vdW-DF predicts that VCu₂SeS₃ [Cm] (remark: doubtful: it includes the strain energy of another functional's geometry) has a formation energy referenced to the P4̄2m phases of Cu₂VS₄ and Cu₂VSe₄ of -2.239 meV atom⁻¹.